Calculated properties

formula & space group & method & remark & mixing energy relative to Bi2SSe2 and Sb2SSe2 in the R-3m structure [meV per atom] \\
\hline
BiSbSSe2 & P2/m & HISS & doubtful: it includes the strain energy of another functional's geometry & -0.256 \\